First-principles data

r2SCAN molecular dynamics predicts that one impact of a neutral 50 eV Ar atom on fluorinated monoclinic HfO2(-111) at a coverage of 18.3 F nm⁻² (incident at 75° from the normal, on a line that passes 0.66 Å from F 1.8 Å above the top and 1.29 Å from F 1.0 Å above the top, slab at 0 K) (remark: not checked against measurements; one trajectory, not a mean) has a final kinetic energy of the scattered Ar atom of 29.72 eV, a fraction of incident energy retained by the reflected Ar of 59.4 %, a final polar angle of the scattered Ar atom relative to the surface normal of 73 deg and a θ_scat of reflected Ar (measured from the incident direction) of 33 deg.

harmonic transition-state theory on r2SCAN+rVV10//rev-vdW-DF2 gives the reaction Mo((CH3)3CN)2Cl2* → Mo((CH3)3CN)Cl2* + (CH3)3CN* on Mo(110) precovered with 5.7 CH3 per nm² (1.75 nm² cell) (remark: the same calculation in rev-vdW-DF2 missed its lab check on clean surfaces' barriers; a ligand has nearly left the adsorbed molecule; the barrier may be too high, as the path starts above the reactants' lowest state; may be too fast, as any rise to the separated fragments isn't counted) a log₁₀ of the forward rate constant kf (s⁻¹) at 200 °C of 2.2, a log₁₀ of the forward rate constant kf (s⁻¹) at 300 °C of 3.8 and a log₁₀ of the forward rate constant kf (s⁻¹) at 400 °C of 5.0.

r2SCAN+rVV10 predicts that a 2-atom Ni cluster on monolayer 1T-PtSe2 (lowest flat-lying form) has a closest Ni···Ni contact within the cluster of 2.53 Å, a shortest interatomic distance to Se in the surface of 2.17 Å, a qB(cluster) of 0.52 e, a Hirshfeld net spin population N↑ − N↓ of the cluster of 0.0 μB and an energy to detach the cluster from the support with its shape held frozen (positive if bound) of 3.79 eV.

rev-vdW-DF2 predicts that Ni_Si in Ti5Si3(0001) (top surface layer, Si/Ti-terminated) has a height of the nickel atom over the uppermost atoms of the pristine surface of -0.27 Å, an off-site relaxation distance of nickel of 0.27 Å, a minimum Ni–Ti interatomic distance of 2.38 Å, a minimum Ni–Si interatomic distance of 2.83 Å, a partial charge on Ni from Bader analysis of -1.21 e and a maximal displacement magnitude among host atoms of 0.25 Å.

GGA-PBEsol gives random substitution of nickel by copper in NiSi [Pnma] (6.2 per 100 lattice sites, or 12% of the Ni sites) a DOS at EF of 0.30 states/(eV atom).

r²SCAN predicts that a substitutional Fe impurity in Nb [Im-3m] (remark: the same calculation in PBEsol missed its lab check) has a one third of the trace of the isotropic elastic dipole tensor, Tr(P)/3 (positive if the defect expands the lattice) of -7.4 eV.

r2SCAN+rVV10 predicts that the reaction Sn-O + NH3 → Sn-NH2 + H-O of one molecule with one Sn-O bond in vitreous SnO2 (at one 2.07 Å bond picked as typical, with the attacked Sn bonded to 5 O, and the leaving O to 3 Sn at angles of 113° and 128° to the bond) (remark: a learned potential made the glass; other bonds change too; includes a lasting rearrangement of the glass) has a zero-point contribution to the precursor-state energy (referenced to the gas-phase molecule and pristine glass) of 0.13 eV.

GGA-PBEsol gives W-site Mn at an edge dislocation with b ∥ ⟨100⟩ in W [Im-3m] (Burgers vector ⟨100⟩, line along ⟨011⟩, glide plane (011), one defect per 8.9 Å of line) (remark: the same calculation in r2SCAN missed its lab check) a dislocation binding energy Eb (Eb > 0 means attraction) of 2.02 eV.

binary-encounter-Bethe (BEB) theory on G0W0 levels//ωB97X-D3(BJ) gives gaseous BH2(NiPr2) (name: (diisopropylamino)borane) (remark: not checked against measurements) an electron collisional ionisation rate coefficient in a Maxwellian plasma with kT_e = 2 eV of 3.8e-16 m³/s, an electron collisional ionisation rate coefficient in a Maxwellian plasma with kT_e = 3 eV of 3.6e-15 m³/s, an electron collisional ionisation rate coefficient in a Maxwellian plasma with kT_e = 5 eV of 2.6e-14 m³/s and an electron collisional ionisation rate coefficient in a Maxwellian plasma with kT_e = 10 eV of 1.5e-13 m³/s.

TASK on r2SCAN+rVV10 geometries predicts that zirconium-doped 2H-MoS2 (P63/mmc) at a doping concentration of 2.3×10²¹ cm⁻³ (12.5% of Mo sites) (bulk layered crystal, periodic array of neutral dopants, at the undoped r2SCAN+rVV10 lattice, no spin-orbit coupling) (remark: not checked against measurements) has a doping-induced energy shift of the bottom level of the split CB edge manifold of 0.062 eV, a spectral weight of the lowest sublevel of the split CBM of 42 %, an energy of the second-lowest split conduction-band-edge level in the doped crystal relative to the undoped edge of 0.102 eV, a spectral weight (split conduction band edge, 2nd-lowest level) of 23 %, a doping-induced shift of the third-lowest sublevel of the split conduction band edge of 0.174 eV and a spectral weight of the third-lowest split conduction-band-edge level of 18 %.

RPBE predicts that Ni substituting for Al at the coincidence interface of Al3Sc(111) with O-terminated α-quartz SiO2(0001) (one solute atom per 0.87 nm², matched at 3:4 surface cells, rotated by 30°, SiO2 strained by 1.7% and 1.7%) (remark: not checked against measurements; an idealized interface, with no sites tried inside the SiO2; the partner has distorted; a lower structure may exist; the solute relaxes over 1 Å off that site) has a solute binding energy at the most stable site relative to a substitutional site in bulk Al3Sc, negative if bound of -1.12 eV.

RPBE//rev-vdW-DF2 gives the reaction Al(N(CH3)2)3* + ZrI4* → Al(N(CH3)2)3I* + ZrI3* on Al-terminated D023-ZrAl3(110) (remark: this method puts whole depositions too far uphill) a reaction energy with each species adsorbed separately of 0.44 eV.